According to DFT-LDA, CsPbCO3H (space group P-6m2) has a theoretical bandgap energy of 0.7 eV.
According to hybrid DFT (HSE06), the cadmium mercury beryllium telluride CdHg3BeTe5 (space group R3m, rhombohedral) has a theoretical bandgap energy of 0.5 eV.
According to hybrid DFT (HSE06), Hf2NbIn (space group Cmcm) has a theoretical bandgap energy of 0.0 eV.
According to GW (G0W0@HSE06), the sodium iridium sulfide NaIrS2 (space group P-3m1, trigonal) has a theoretical bandgap energy of 2.4 eV.
According to hybrid DFT (HSE06), LaAlTiO5 (space group C2/c) (on the lattice of LaAlSiO5) has a theoretical bandgap energy of 5.3 eV.
According to HSE06+D3(BJ), Pt2ZrSe3Te3 (space group P31m, trigonal) has a theoretical bandgap energy of 0.8 eV.
At the hybrid DFT (HSE06) level, PbMg5SSe5 (space group R3, rhombohedral) shows a theoretical bandgap energy of 2.3 eV.
At the AM05 level, the zirconium niobium vanadium nitride ZrNb2VN4 (space group P2/m, monoclinic) (FM state) shows a theoretical bandgap energy of 0.0 eV.
According to DFT (r2SCAN), YCo2B2 (space group Fddd) has a theoretical bandgap energy of 0.0 eV.
At the SG4 level, Sc2CoGaGe (space group C2/m) (on the lattice of Sc2CoSiGe) shows a theoretical bandgap energy of 0.0 eV.
At the GLLB-SC level, the magnesium lead zinc telluride Mg2PbZnTe4 (space group Pm, monoclinic) shows a theoretical bandgap energy of 1.4 eV.
At the GW (G0W0@HSE06) level, ZrSeTe (space group I2_12_12_1, orthorhombic) (+1% axial strain along [010] at fixed cross-section) shows a theoretical bandgap energy of 2.3 eV.
At the HSE06+D3(BJ) level, CO2 (space group Cmce) shows a theoretical bandgap energy of 8.4 eV.
According to DFT (r2SCAN), the hafnium niobium carbide Hf2Nb2C3 (space group C2/m, monoclinic) has a theoretical bandgap energy of 0.0 eV.
At the DFT-LDA level, In2Al3N5 (space group C2/m) (-1% biaxial strain in the (001) plane) shows a theoretical bandgap energy of 1.8 eV.
At the CAM-B3LYP level, Y2S2Se (space group R-3m, rhombohedral) (with the lattice vectors of Bi2S2Se) shows a theoretical bandgap energy of 6.1 eV.
According to DFT (r2SCAN), Ti2ScCaBa2O9 (space group P-3m1, trigonal) has a theoretical bandgap energy of 0.0 eV.
According to TASK, ZnMg4SeTe4 (space group Cm, monoclinic) has a theoretical bandgap energy of 3.8 eV.
According to hybrid DFT (HSE06), the Mg-Lu-Cu compound MgLuCu2 (space group Cmcm, orthorhombic) has a theoretical bandgap energy of 0.0 eV.
According to DFT (PBEsol), the Mo-Au compound MoAu5 (space group P2/m, monoclinic) has a theoretical bandgap energy of 0.0 eV.
At the HSEsol level, Au2NiCo3Mn2N (space group Fmm2, orthorhombic) (-1.5% equibiaxial strain in (001)) shows a theoretical bandgap energy of 0.0 eV.
At the HSE06+D3(BJ) level, C6H20Cl2N2O10 (space group C2/c) shows a theoretical bandgap energy of 7.6 eV.
According to DFT (PBEsol), the Ti-Mo-Pt compound Ti4MoPt3 (space group P4/mmm, tetragonal) has a theoretical bandgap energy of 0.0 eV.
At the DFT (r2SCAN) level, YV2Ru3 (space group P4/mmm) (at 9 GPa) shows a theoretical bandgap energy of 0.0 eV.
According to DFT (r2SCAN), the strontium magnesium platinum silicide SrMg2Pt4Si4 (space group I-42m, tetragonal) (pressure: 5 GPa) has a theoretical bandgap energy of 0.0 eV.
At the hybrid DFT (HSE06) level, the iridium mercury sulfide IrHgS4 (space group P2/m, monoclinic) shows a theoretical bandgap energy of 0.0 eV.
According to HSE12, Fe2Si (space group P-3m1) (+1.6% uniaxial strain along [0001]) has a theoretical bandgap energy of 0.0 eV.
According to HISS, rhombohedral bismuth(III) telluride (space group R-3m, rhombohedral) (under uniaxial strain of +0.8% in the [0001] direction) has a theoretical bandgap energy of 1.0 eV. Measurements on unstrained Bi2Te3 (R-3m) find a band gap of 0.15 eV (0 K).
At the DFT (PBEsol) level, Cu4InGaAl2S8 (space group Amm2) (-1% uniaxial strain along [100]) shows a theoretical bandgap energy of 0.7 eV.
At the PBEsol+DMFT level, the Sc-Fe-Co compound Sc2FeCo3 (space group R-3m, rhombohedral) (-1.6% equibiaxial strain in (0001)) shows a theoretical bandgap energy of 0.0 eV.
At the optB88-vdW level, the barium scandium oxide Ba2Sc2O5 (space group P2_1/c, monoclinic) shows a theoretical bandgap energy of 3.4 eV.
According to HSE03, TiTaHfCo6Si6 (space group Fmm2, orthorhombic) has a theoretical bandgap energy of 0.0 eV.